Calculated properties

## (11-20) MnFe3Co3 surface (R3m), slab thickness = 4.9 Å
DFT (r2SCAN) results
density of electronic states g(E) within roughly 0.2 eV on either side of the Fermi level: 0.704 states/eV per atom
spin polarisation in the vicinity of the Fermi level: -58.19 %
largest atomic spin magnetic moment: 4.172 μ_B

## B2 CoGa (Pm-3m), Sn substituting for Co, 1 in 16
PBEsol+SOC results
density of electronic states g(E) within roughly 0.4 eV on either side of the Fermi level: 0.576 states/eV per atom
cell spin magnetic moment: 5.943 μ_B
largest atomic spin magnetic moment: 0.522 μ_B
max. abs. orbital moment on a single atom: 0.024 μ_B

## Mg3CuAl3Ge2 (P-62m), (10-10) surface, 17.4 Å film
hybrid DFT (HSE06) results
E_vac − E_F: 3.9 eV

## (010) ordered Hg0.6Zn0.4Te surface (Imm2), slab thickness = 11.2 Å
hybrid DFT (HSE06) results
E_vac − E_CBM: 3.9 eV

## (100) RbMgSb surface (P4/nmm), slab thickness = 7.3 Å
DFT (PBEsol) results
E_vac − E_CBM: 2.9 eV

## (11-20) KBiTe2 surface (R-3m), slab thickness = 9.0 Å
DFT (PBEsol) results
ionization energy: 4.6 eV

## Rb2Cu2ZrS4 (P-1), point defect Ra_Rb, site fraction 1/6
DFT (PBEsol) results
computed energy separation between the highest filled and lowest empty states: 0.000 eV

## Pt5NiGe4 (Amm2)
hybrid DFT (HSE06) results
density of electronic states g(E) within roughly 0.4 eV on either side of the Fermi level: 0.315 states/eV per atom

## (10-10) W2Co3Ni3 surface (R32), slab thickness = 3.9 Å
DFT (r2SCAN) results
mean nearest-neighbor separation: 2.378 angstrom
slab thickness d between the centres of the outermost atoms: 2.813 angstrom
closest atom–atom distance: 2.351 angstrom

## (110) ordered pyrite NaO2 surface, slab thickness = 7.7 Å
r2SCAN+D4 results
E_vac − E_CBM: 3.1 eV

## Pt3Zn2 (P4/mmm), (110) surface, 6.0 Å film
DFT (r2SCAN) results
surface energy: 1.8 J/m^2

## (100) RuRh8 surface (I4/mmm), slab thickness = 16.0 Å
DFT (r2SCAN) results
surface energy: 2.7 J/m^2

## Fe4CoGe2 (R-3m), point defect Al_Fe (next to 3 Co, 7 Fe and 4 Ge), site fraction 1/16
DFT (PBEsol) results
energy of substitution: 0.3 eV

## Cd2Hg2Se3Te (P1), neutral Se vacancy (site 1 of 3), 32-atom cell
mTASK results
computed largest spacing between adjacent energy levels near the Fermi level: 1.210 eV
computed energy separation between the highest filled and lowest empty states: 1.210 eV

## MgCdSeTe (Cc), neutral Xe interstitial, 32-atom cell
DD-RSH-CAM results
computed largest spacing between adjacent energy levels near the Fermi level: 2.236 eV
computed energy separation between the highest filled and lowest empty states: 2.236 eV

## (010) CsHgFCl2 surface (P21/m), slab thickness = 6.7 Å
DFT-LDA results
remark: doubtful: it includes the strain energy of another functional's geometry
surface energy: 0.2 J/m^2

## (10-10) Hf2ZrMo3N6 surface (P-62m), slab thickness = 13.2 Å
vdW-DF-C09 results
E_vac − E_F: 3.9 eV

## Zr3O (P6322), point defect Se_O, site fraction 1/6
DFT (PBEsol) results
energy of substitution: 4.3 eV

## Al5S8 (F-43m), point defect P_S (3-fold site), site fraction 1/32
DFT (PBEsol) results
energy of substitution: 0.6 eV

## (110) Ti4IrCu surface (P4/mmm), slab thickness = 4.2 Å
MGGAC results
E_vac − E_F: 4.2 eV

## PtNi3Al4 (I4/mmm), neutral point defect V_Pt, 32-atom simulation cell, with respect to the elemental phases
DFT (r2SCAN) results
defect formation energy: 2.1 eV

## orthorhombic WP2, point defect Ag_W, 12.5% Ag-doped
optB88-vdW results
density of electronic states g(E) within roughly 0.4 eV on either side of the Fermi level: 0.282 states/eV per atom

## Nb6FeSn2 (P31m), neutral point defect V_Nb (13-fold site), 27-atom simulation cell, with respect to the elemental phases
DFT (PBEsol) results
defect formation energy: 2.0 eV

## RuCoNi (I4mm)
DFT (r2SCAN) results
heat of formation: 0.2 eV atom⁻¹